DFT results

AM05 run on Al₂GaIn₅N₈ (space group Cm), germanium substituting for indium (site 4 of 5), doped with 20% germanium finished: calculated widest gap near the Fermi level = 0.418 eV, calculated gap between filled and empty levels = 0.000 eV